First-principles data

r²SCAN with HSE06 band edges + a polaron self-interaction correction predicts that a Zn-on-Ti substitution in tetragonal barium titanate (P4mm, no. 99) (remark: the perfect host is probably unstable at 0 K; a charge may not be stable; such peaks were too low in GaN) has an emission peak if radiative (electron capture at charge -1) of 2.08 eV.
r²SCAN+rVV10 predicts that the antipolar o-phase of HfO2 with space group P 2_1/b 2_1/c 2_1/a (Pbca) (clamped to the polar phase's (011) plane at -1% biaxial strain, in its own lowest orientation) has a mean Bader charge of Hf of 2.73 e and a mean Bader charge of O of -1.36 e.
binary-encounter-Bethe (BEB) theory on Hartree-Fock orbitals with an ωB97M-V threshold predicts that gaseous BH(OtBu) (name: (tert-butoxo)hydridoboron) (remark: not checked against measurements) has a total electron-impact ionization cross section at 50 eV of 12.8 Å², a total electron-impact ionization cross section at 70 eV of 13.7 Å², a total electron-impact ionization cross section at 100 eV of 13.5 Å², a total electron-impact ionization cross section at 200 eV of 10.9 Å², a total electron-impact ionization cross section at 500 eV of 6.43 Å² and a total electron-impact ionization cross section at 1000 eV of 3.91 Å².
r²SCAN on r²SCAN+rVV10 geometries gives a free-standing (100) film of 6 cation layers cut from θ (C2/m) Al2O3 (indexed on a 11.8 × 2.9 × 5.6 Å cell, at +2% biaxial strain, bare) (remark: not checked against measurements) a surface energy (mean of both faces, relative to the equally strained crystal) of 0.89 J/m², an energy relative to the bulk α (corundum, R-3c) phase without strain of 227.6 meV per cation, an energy of the equally strained crystal that it was cut from relative to the bulk α (corundum, R-3c) phase without strain of 71.1 meV per cation and a magnitude of the difference between its faces' vacuum levels of 0.00 eV.
HSE06+rVV10 on r²SCAN+rVV10 geometries predicts that one Ta atom on a free-standing 1H-MoS2 sheet with a MoS3 vacancy complex cut from the top side, three S neighbours of the missing Mo being absent (where it lands from above, in a periodic sheet of 77 atoms) has a highest filled level relative to the vacuum (on the atom's side) of -6.30 eV and a lowest empty level relative to the vacuum (on the atom's side) of -5.69 eV.
rev-vdW-DF2 predicts that RhCl adsorbed on N-precovered Rh(111) with 6.0 N atoms per nm² (1.01 nm² cell) (remark: the layer has a lower arrangement that the search missed) has a net Bader charge on the adsorbate of 0.24 e, a work function change on adsorption of -0.34 eV and a highest harmonic wavenumber of the adsorbate of 215 cm-1.
PBEsol ΔSCF on r²SCAN geometries gives a pair made of H in an interstitial position and a Se vacancy defect in 2H-tungsten diselenide (2H polytype, at the measured lattice, charge +1, atom: W with 1 H at 2.05 Å and 5 Se at 2.51 to 2.53 Å, 2.0 Å from the defect) (remark: such values missed their lab check, which had only other elements; less sure, as charge may have moved towards the hole) a core-level W 4f binding-energy shift (relative to the perfect crystal) of 0.53 eV.
HSE06 on r²SCAN geometries predicts that an O atom (bonded to 1 Ga and 2 Zn; to 1 Ga and 3 Zn without the defect; 1.88 Å from the defect) at interstitial H (charge -1; as a hydroxyl; nearest metals Ga at 2.4 Å, In at 2.5 Å, Zn at 2.6 Å, In at 2.6 Å and Ga at 3.5 Å) in InGaZnO4 quenched into the amorphous state at 3 K ps⁻¹ (remark: such values missed their lab check; a learned potential made the glass; metals trap two of the electrons, and in HSE06 such forms are almost never as stable as charge +1; includes a lasting rearrangement of the glass) has a quadrupole coupling C_Q of ¹⁷O of -5.08 MHz.
PBEsol on HSE06 geometries predicts that N on O's site in MgO (Fm-3m) (charge +2, spin 1/2, about C2v symmetry, nucleus: Mg with 5 O at 1.93 to 2.16 Å and 1 N at 1.98 Å, 1.98 Å from the atom with the most spin, mean of 2 alike) (remark: this charge is never the stable one; the isotropic part lacks core polarization) has an isotropic ²⁵Mg hyperfine coupling a of 2.02 MHz and an axial ²⁵Mg hyperfine coupling b (A∥ = a + 2b) of -0.27 MHz.
LC-ωPBE-D3(BJ)/SMD//B3LYP-D4 gives the aqueous cleavage of the Si-N bond of Si(NH2)2F-NHSiH3 (a cluster model of silicon nitride) by HF2⁻ (6 further explicit waters, etchant at 1 mol/L, an alternative to the lowest path found, associative path) (remark: this method missed its lab check; ωB97M-V's Si-N barriers are far below those from measured etch rates) a Gibbs energy barrier at 25 °C (largest rise from the reactants or any minimum reached first) of 59.3 kJ/mol.
transition-state theory on ωB97M-V//r²SCAN+rVV10 predicts that the reaction O-H* + Hf(NMe2)4 → O-Hf(NMe2)3* + HNMe2 (Hf(NMe2)4 = tetrakis(dimethylamido)hafnium) at a full inhibitor layer of methanesulfonic acid (bound by MeSO3H + OH* → CH3SO3* + H2O; 3.4 per nm²) on amorphous SiO2 with 4.1×10¹⁴ OH/cm² (1.45 nm² cell, gas at 10 Pa) (remark: not checked against measurements; from a constrained structure, not a true saddle; one patch of a glass that a learned potential made; the slab has a lower form; with estimated vibrations) has a log10 of the rate constant of the reaction from the adsorbed state in s⁻¹ (250 °C) of -1.8.
DFT-r2SCAN gives an O atom (bonded to 4 In; 3.25 Å from the defect) at an O vacancy holding one H (charge +1; as H on metal; the missing O was bonded to 2 In, 1 Ga and 1 Zn; nearest metals In at 2.1 Å, Zn at 2.2 Å, In at 2.2 Å, Ga at 2.4 Å and In at 3.6 Å) in a-InGaZnO (In:Ga:Zn = 10:1:1) (remark: such values missed their lab check; a learned potential made the glass) a quadrupole coupling C_Q of ¹⁷O of -3.03 MHz and a field-gradient asymmetry η of 0.34.
RPBE ΔSCF on r²SCAN+rVV10 geometries predicts that a Cl atom (in Cl4Ta; bonded to Ta, and to 2 Mo of the surface; one of 2 alike) of the adsorbed product of the step TaCl5 → TaCl4* + Cl* on bare Mo(110) (coverage 0.89 per nm²) (remark: its lab check passed, but had no case like this; the product may have lower forms) has a core-level Cl 2p3/2 binding energy (from the Fermi level, calibrated to one measured line) of 199.24 eV.
optB88-vdW//rev-vdW-DF2 predicts that TiCpCl3 adsorbed on Al-terminated γ-TiAl(110) (remark: the same calculation in rev-vdW-DF2 missed its lab check) has an adsorption energy (negative if bound) of -1.08 eV and a formation energy (against Ti(s), CH4(g), HCl(g) and H2(g)) of -0.18 eV.
DD-RSH-CAM gives a B-on-Zn substitution in ZnSe (zinc selenide) (remark: a charge may not be stable; this method missed its lab check) a transition level above valence band (+1/-1) of 2.98 eV and a transition level below conduction band (+1/-1) of 0.10 eV.
PBEsol + dilute-defect thermodynamics gives the Hf self-interstitial in AlHf (Cmcm, no. 63) (in an open site, not as a dumbbell, lowest such form found) (remark: not checked against measurements) an effective (Arrhenius) formation energy at 300 °C (stoichiometric crystal) of 3.94 eV, an effective (Arrhenius) formation energy at 300 °C (0.2 at.% excess Al) of 4.52 eV and an effective (Arrhenius) formation energy at 300 °C (0.2 at.% excess Hf) of 3.35 eV.